Simulation summary

formula; symmetry; functional; result
Pb2Cd2SSe3; R3m; r²SCAN; hole effective mass (harmonic mean over directions) 0.444 mₑ
Ag2CdTe4Ti; I-42m; revTPSS; hole effective mass (harmonic mean over directions) 0.692 mₑ
W2Mo2SeS7; P1; DFT-LDA; hole effective mass (harmonic mean over directions) 0.752 mₑ
CaMgSe2; R3m; r²SCAN; "hole effective mass (harmonic mean over directions) 0.442 mₑ; ΔE (vs. R-3m phase) 81.17 meV per atom"